r2SCAN+rVV10//rev-vdW-DF2 gives the reaction ScCp2Cl* → Sc(cyclo[CCHCHCHCH])CpCl* + H* on Al/Sc-terminated Al3Sc(111) precovered with 5.4 C2H5 per nm² (slab area 2.03 × 10⁻¹⁴ cm² per cell) (remark: the same calculation in rev-vdW-DF2 missed its lab check on clean surfaces' barriers; the barrier may be too high, as the path starts above the reactants' lowest state; it binds differently on the clean surface) a difference in gas-referenced transition-state energy between the covered and clean surfaces (covered − clean) of 2.13 eV.